crystal & space group & method & average Ir-site bond length (12 nearest neighbors) [Å] \\
\hline
Ir$_{3}$Pt$_{2}$Ag & Cm, No. 8 & PBEsol & 2.742 \\
Ir$_{3}$Co$_{4}$Ru & Cm, No. 8 & PBEsol & 2.579 \\
Ir$_{3}$Ag$_{4}$Cu & P2/m, No. 10 & r2SCAN & 2.815 \\
Ti$_{3}$Rh$_{6}$Fe$_{2}$Ir & C2/m, No. 12 & PBEsol & 2.677 \\
Ir3PtPd3Al & C2/c & PBEsol & 2.719 \\